First-principles data

crystal & space group & case & method & remark & energy per atom referenced to the P3m1 structure [meV/atom] \\
\hline
rock-salt MgS & Fm-3m & - & PET-OMAD-S (machine-learned potential) & - & -76.80 \\
CdS & P63mc & started as P63mc & mBEEF & - & -0.59 \\
wurtzite ZnS & - & - & LAK & doubtful: it includes the strain energy of another functional's geometry & 2.54 \\
CuSbF6 & R-3 & - & MS0 & doubtful: it includes the strain energy of another functional's geometry & 1.73 \\
SiSn & Pm-3m & - & PET-OMat-S (machine-learned potential) & - & 341.4 \\